Simulation summary

r2SCAN meta-GGA run on YLuC3N6 (Cm) finished: lowest photon energy hν with α ≥ 10 μm⁻¹ = 4.176 eV, power reflection coefficient at 589 nm = 14.88 %, refractive index at 589 nm = 2.256, k at 589 nm = 0.000, refractive index at 193 nm = 2.338, k at 193 nm = 1.440
HSE06 hybrid DFT run on Fe-Ga-In compound Fe3GaIn2 (P4/mmm, No. 123) (remark: doubtful) finished: net magnetic moment μ = 1.27 μB per atom